Computed values

InGaZnO4 in a low-density amorphous state at 5.24 g/cm³, O atom (bonded to 2 In and 1 Ga at 1.86 to 2.16 Å), defect-free, melt-quenched sample 6 | LAK on r²SCAN geometries (remark: such values missed their lab check; a learned potential made the glass) | quadrupole coupling C_Q of ¹⁷O: 3.91 MHz